According to HSE06 on r2SCAN geometries, an O atom (bonded to 1 In and 2 Ga; 3.90 Å from the defect) at an O vacancy (charge +2; the missing O was bonded to 1 In, 1 Ga and 2 Zn; nearest metals Zn at 2.2 Å, Ga at 2.3 Å, Zn at 2.4 Å, In at 2.6 Å and Zn at 3.4 Å) in a-InGaZnO (In:Ga:Zn = 2:1:3) (remark: such values missed their lab check; a learned potential made the glass) has a NQCC C_Q for ¹⁷O of 4.22 MHz.
At the DFT-r2SCAN level, the point defect Ag(Zr) in monoclinic zirconium(IV) oxide (net magnetization 0 μB (q = +1), 1 μB (q = 0)) (remark: the same atoms are lower as another defect; the spin is unsure; one charge is never the lowest (negative U); the host also self-traps holes; such energies were too low in their lab check) shows an optical ionization energy (vertical) for hole detrapping from charge +1 of 2.33 eV.
At the r2SCAN with HSE06 band edges level, the point defect K(Nb) in ζ-diniobium pentoxide (under the most favourable growth conditions for the dopant, Δμ_K = -3.55 eV and Δμ_Nb = -7.36 eV relative to the elemental phases) (remark: not converged with the cell's size; not checked against measurements) shows an E_form at the VBM (q = +4) of 0.87 eV, an E_form at the VBM (q = +3) of 2.16 eV, an E_form at the VBM (q = +2) of 3.91 eV, an E_form at the VBM (q = +1) of 5.39 eV, an E_form at the VBM (q = 0) of 6.63 eV and an E_form at the VBM (q = -1) of 8.28 eV.
According to transition-state theory with Eckart tunneling on PW6B95-D3(BJ)//ωB97X-D3(BJ), the gas-phase protolysis Rh(C2H4)2Cp + HBr → Rh(C2H4)2Br + CpH (remark: the same calculation in ωB97M-V missed its lab check on rates) has a log₁₀[k∞(100 °C)/(cm³ molec⁻¹ s⁻¹)] of -24.5, a log₁₀[k∞(200 °C)/(cm³ molec⁻¹ s⁻¹)] of -22.3, a log₁₀[k∞(300 °C)/(cm³ molec⁻¹ s⁻¹)] of -20.8 and a log₁₀[k∞(400 °C)/(cm³ molec⁻¹ s⁻¹)] of -19.7.
According to r2SCAN ΔSCF, a Zn atom (neighbours O at 1.92, 2.06 and 2.13 Å; H at 1.56 Å; nearest metal Ga at 2.93 Å; 1.56 Å from the defect) at interstitial H (charge -1; as H on metal; nearest metals Zn at 1.6 Å, In at 2.4 Å, Ga at 2.9 Å, In at 3.0 Å and In at 3.0 Å) in a-InGaZnO (In:Ga:Zn = 4:1:1) (remark: not checked against measurements; a learned potential made the glass; usually not the lowest form at this charge; without the cell's charged background, about 0.2 eV higher per unit of positive charge) has a ΔBE(Zn 2p) relative to the Zn mean in the defect-free film of -0.17 eV.
According to r2SCAN+rVV10, tetragonal P42/nmc Hf₀.₇₅Zr₀.₂₅O₂ with Sc substituting 12.5% of the cation sites and charge-compensating vacancies on 3.12% of the O sites (fully relaxed Hf₂₁Zr₇Sc₄O₆₂ supercell, one special quasi-random structure) has a CN_eff(Sc) of 6.3, an average first-shell bond length of Sc of 2.146 Å, a CN_eff(Hf) of 6.8, an average first-shell bond length of Hf of 2.141 Å, a CN_eff(Zr) of 7.0 and an average first-shell bond length of Zr of 2.164 Å.
According to r2SCAN+rVV10, the reaction In-O + H2S → In-SH + H-O of one molecule with one In-O bond in amorphous In2O3 (at one 2.36 Å bond picked for a low transition state, with the attacked In bonded to 6 O, and the leaving O to 4 In at angles of 93°, 93° and 134° to the bond, before the molecule comes) (remark: a learned potential made the glass) has a Bader charge on the attacked In atom of 1.94 e and a partial charge (Bader) on the leaving O of -1.28 e.
At the BEEF-vdW on rev-vdW-DF2 geometries level, an ordered monolayer of the amine C6H7N (R-NH2 → RNH2*, R = phenyl) on bare Ta(110) surface (remark: not checked against measurements; a small difference, which magnifies errors; at one density or more, not every molecule is bonded to the surface; at one density or more, a ring has leant over, and binds through its carbons) shows a differential reaction energy per molecule from 3.72 to 4.35 molecules/nm² (negative = favorable) of -1.5 eV and a differential reaction energy per molecule from 4.35 to 5.21 molecules/nm² (negative = favorable) of 1.8 eV.